DFT results

1. gas-phase dissociative ionization e⁻ + InMe3(NH3) → InMe3 + NH3⁺ + 2 e⁻: PBE0-D3(BJ)//ωB97X-D3(BJ) (remark: not checked against measurements) thermochemical reaction threshold ΔE(0 K) 10.63 eV
2. gas-phase dissociative ionization e⁻ + LaCl3(OMe2) → LaCl3⁺ + Me2O + 2 e⁻: r2SCAN-D4//ωB97X-D3(BJ) (remark: not checked against measurements) thermochemical reaction threshold ΔE(0 K) 11.02 eV
3. the gas-phase dissociative ionization e⁻ + AsO2(OH) → AsO2 + OH⁺ + 2 e⁻: ωB97M-V//ωB97X-D3(BJ) (remark: not checked against measurements) thermochemical reaction threshold ΔE(0 K) 16.12 eV
4. the gas-phase dissociative electron attachment e⁻ + HfCl3Br → HfCl3 + Br⁻: PBE0-D3(BJ)//ωB97X-D3(BJ) (remark: not checked against measurements) thermochemical reaction threshold ΔE(0 K) 1.25 eV
5. polar dissociation of an isolated SnHF₂ molecule to SnHF⁺ and F⁻ by electron impact: B2GP-PLYP-D3(BJ)//ωB97X-D3(BJ) (remark: not checked against measurements) thermochemical reaction threshold ΔE(0 K) 9.43 eV
6. gas-phase dissociative ionization e⁻ + RuCpEt(CO) → RuCp(CO)⁺ + C2H5 + 2 e⁻: B2GP-PLYP-D3(BJ)//ωB97X-D3(BJ) (remark: not checked against measurements) thermochemical reaction threshold ΔE(0 K) 9.55 eV
7. gas-phase dissociative electron attachment e⁻ + ZnEt(NCO) → Zn(NCO) + C2H5⁻: CCSD(T)//ωB97X-D3(BJ) (remark: not checked against measurements) thermochemical reaction threshold ΔE(0 K) 3.42 eV
8. gas-phase dissociative electron attachment e⁻ + GaMe(NiPr2) → GaMe + NiPr2⁻: B2GP-PLYP-D3(BJ)//ωB97X-D3(BJ) (remark: not checked against measurements) thermochemical reaction threshold ΔE(0 K) 0.86 eV
9. gas-phase dissociative ionization e⁻ + SiPh(OMe)2 → SiPh(OMe)⁺ + OCH3 + 2 e⁻: B2GP-PLYP-D3(BJ)//ωB97X-D3(BJ) (remark: not checked against measurements) thermochemical reaction threshold ΔE(0 K) 10.84 eV
10. gas-phase ion-pair formation e⁻ + MoPhF5 → MoPhF4⁺ (rearranged) + F⁻ + e⁻: PBE0-D3(BJ)//ωB97X-D3(BJ) (remark: not checked against measurements; a ground state's spin is unsure) thermochemical reaction threshold ΔE(0 K) 8.27 eV
11. the gas-phase dissociative electron attachment e⁻ + SiHFClBr → SiHFCl + Br⁻: ωB97M-V//ωB97X-D3(BJ) (remark: not checked against measurements) thermochemical reaction threshold ΔE(0 K) 0.86 eV
12. gas-phase dissociative ionization e⁻ + RhCp(CO)(N2) → Rh(CO)(N2) + Cp⁺ + 2 e⁻: ωB97M-V//ωB97X-D3(BJ) (remark: not checked against measurements) thermochemical reaction threshold ΔE(0 K) 11.38 eV